formula & symmetry & system & method & remark & result \\
\hline
P42/mnm MgF2(100) on Pnma LaGaO3(100) & - & - & r²SCAN+rVV10 with HSE06 band edges & - & valence-band edge of the film above that of the substrate -2.41 eV; conduction-band edge of the film above that of the substrate 1.72 eV \\
P6/mmm ThIr5(0001) on F-43m AlSb(111)B & - & - & r²SCAN+rVV10 & this method failed a lab check: work of separation & work of separation 3.62 J m-2 \\
wurtz-stannite AgCd$_{2}$GaS$_{4}$(100) covered by cubic RbCl(110) & - & - & r²SCAN+rVV10 & - & work of separation 0.383 J m-2; shortest interatomic distance across the interface 2.33 Å; interface dipole barrier -2.13 eV \\
Cd(0001) contact to Bi$_{2}$Se$_{3}$ monolayer & - & - & r²SCAN+rVV10 & - & unrelaxed work of separation W$_{sep}$ 0.475 J m-2; interlayer spacing at the contact 3.03 Å; contact work function 4.04 eV; vacuum level shift on adding the 2D layer 0.541 eV \\
interface of In$_{0.5}$Ga$_{0.5}$As with AlAs$_{0.6875}$Sb$_{0.3125}$, (001) orientation, at the in-plane lattice constant of In$_{0.375}$Ga$_{0.625}$As & - & - & HSE06 + SOC & - & conduction-band edge of the second layer above that of the first layer 0.722 eV; valence-band edge of the first layer above that of the second layer 0.169 eV; calculated band gap E$_{g}$ of the first layer 0.708 eV; calculated band gap E$_{g}$ of the second layer 1.60 eV \\
interface between Zn(0001) and TiO2-terminated BaTiO$_{3}$(001) & - & - & r²SCAN+rVV10 with HSE06 band edges & - & n-type Schottky barrier height 0.0215 eV \\
orthorhombic Si$_{2}$CN$_{4}$(100) covered by fcc Ag(111) & - & - & r²SCAN+rVV10 & - & shortest interatomic distance across the interface 2.30 Å; interface dipole barrier -0.773 eV \\
tetragonal Si$_{3}$Ge(110) [diamond structure (100)] covered by fluorite CaF$_{2}$(110), lattice match 2 & - & - & r²SCAN+rVV10 & - & shortest interatomic distance across the interface 1.73 Å \\
Pt(111) contact to MoTe$_{2}$ monolayer & - & - & r²SCAN+rVV10 & - & unrelaxed work of separation W$_{sep}$ 1.45 J m-2; interlayer spacing at the contact 2.50 Å; contact work function 5.84 eV; vacuum level shift on adding the 2D layer -1.36 eV \\
rock-salt CdO(100) covered by cubic TiC(100) & - & - & r²SCAN+rVV10 & - & shortest interatomic distance across the interface 2.13 Å; interface dipole barrier 0.452 eV \\
cubic BaF$_{2}$(110) covered by rutile IrO$_{2}$(100) & - & - & r²SCAN+rVV10 & this method failed a lab check: work of separation & work of separation 0.960 J m-2 \\
cubic CaO(100) covered by rock-salt LiF(100) & - & - & r²SCAN+rVV10 & - & work of separation 0.438 J m-2; shortest interatomic distance across the interface 1.96 Å; interface dipole barrier -0.269 eV \\
interface of InAs$_{0.375}$P$_{0.625}$ with Ge$_{0.875}$Sn$_{0.125}$, (110) orientation, at the in-plane lattice constant of In$_{0.375}$Ga$_{0.625}$As & - & - & HSE06 + SOC & this method failed a lab check: barrier for electrons & conduction-band edge of the second layer above that of the first layer -0.173 eV \\
Fm-3m NaBr(110) on Pbam Ca2SnO4(010), fit 2 & - & - & r²SCAN+rVV10 & - & work of separation 1.09 J m-2; shortest interatomic distance across the interface 2.22 Å; interface dipole barrier 0.697 eV \\
cubic BAs(110) covered by cubic TiW(100) [bcc (100)] & - & - & r²SCAN+rVV10 & - & shortest interatomic distance across the interface 2.11 Å; interface dipole barrier -1.18 eV \\
DyScP2 & R-3m & - & r2SCAN & - & formation energy per atom -1.77 eV per atom \\
amorphous HfO$_{2}$/Au interface & - & - & r2SCAN & a learned potential made the glass & vacuum work function of the electrode cleaved from the insulator 5.12 eV; unrelaxed work of separation 0.464 J m-2 \\
fcc Pt(100) on top of orthorhombic CaTiO$_{3}$(010) & - & - & r²SCAN+rVV10 with HSE06 band edges & this method failed a lab check: a barrier's change between two metals on one substrate & n-type Schottky barrier height 1.16 eV; p-type Schottky barrier height 2.77 eV \\
hexagonal CdS(10$\bar{1}$0) covered by tetragonal SnO$_{2}$(110) & - & - & r²SCAN+rVV10 & - & work of separation 1.23 J m-2; shortest interatomic distance across the interface 2.18 Å; interface dipole barrier 1.02 eV \\
F-43m TiCoSb(110) on P-3m1 CaMg2N2(10-11) & - & - & r²SCAN+rVV10 with HSE06 band edges & - & valence-band edge of the film above that of the substrate 1.54 eV; conduction-band edge of the film above that of the substrate -0.369 eV \\
perovskite SrTaO2N & I4/mcm & (103) surface & r2SCAN & - & surface energy σ 1.42 J m-2 \\
P63/mmc AuSn(10-10) on P-1 HfZrO4(110) [baddeleyite (110)] & - & - & r²SCAN+rVV10 with HSE06 band edges & this method failed a lab check: a barrier's change between two metals on one substrate & n-type Schottky barrier height 2.04 eV; p-type Schottky barrier height 3.33 eV \\
Fm-3m BaF2(111) on P-3m1 Mg3Sb2(0001) & - & - & r²SCAN+rVV10 with HSE06 band edges & - & valence-band edge of the film above that of the substrate -6.93 eV; conduction-band edge of the film above that of the substrate 1.39 eV \\
In0.3125Ga0.6875As0.6875P0.3125/In0.5625Al0.4375P on In0.125Ga0.875As(001) & - & - & HSE06 + SOC & - & conduction-band edge of the second layer above that of the first layer 0.340 eV; valence-band edge of the first layer above that of the second layer 0.625 eV; calculated band gap E$_{g}$ of the first layer 1.21 eV; calculated band gap E$_{g}$ of the second layer 2.18 eV \\
interface of In$_{0.1875}$Ga$_{0.8125}$As$_{0.5625}$P$_{0.4375}$ with Al$_{0.5625}$Ga$_{0.4375}$As, (001) orientation, at the in-plane lattice constant of GaAs & - & - & HSE06 + SOC & - & conduction-band edge of the second layer above that of the first layer 0.276 eV; valence-band edge of the first layer above that of the second layer 0.158 eV; calculated band gap E$_{g}$ of the first layer 1.52 eV; calculated band gap E$_{g}$ of the second layer 1.96 eV \\
monoclinic YTaO$_{4}$(001) covered by cubic Ar(110) & - & - & r²SCAN+rVV10 & - & work of separation 0.152 J m-2; shortest interatomic distance across the interface 3.21 Å; interface dipole barrier -0.519 eV \\
C2/c Y2MoO6(100) on I-42m Cu2CdSnS4(001) & - & - & r²SCAN+rVV10 & - & work of separation 0.462 J m-2; shortest interatomic distance across the interface 1.98 Å; interface dipole barrier -0.0178 eV \\
rhombohedral Al$_{2}$O$_{3}$(0001) covered by orthorhombic PtF$_{4}$(100) & - & - & r²SCAN+rVV10 & - & work of separation 0.996 J m-2; shortest interatomic distance across the interface 1.81 Å; interface dipole barrier 3.16 eV \\
orthorhombic Mo$_{2}$C(010) covered by α-V$_{2}$C(010) & - & - & r²SCAN+rVV10 & - & work of separation 7.35 J m-2; shortest interatomic distance across the interface 2.02 Å; contact potential difference Φ(film) − Φ(substrate) -0.625 eV \\
cubic Mg$_{3}$NF$_{3}$(100) deposited on cubic PbS(100) & - & - & r²SCAN+rVV10 with HSE06 band edges & - & valence-band edge of the film above that of the substrate -1.01 eV; conduction-band edge of the film above that of the substrate 4.03 eV \\
ZrN/Ge(001) & - & - & r2SCAN & - & interface energy 1.70 J m-2 \\
interface between Hf(0001) and Li$_{2}$O(111) & - & - & r²SCAN+rVV10 & - & metal–substrate distance 2.57 Å \\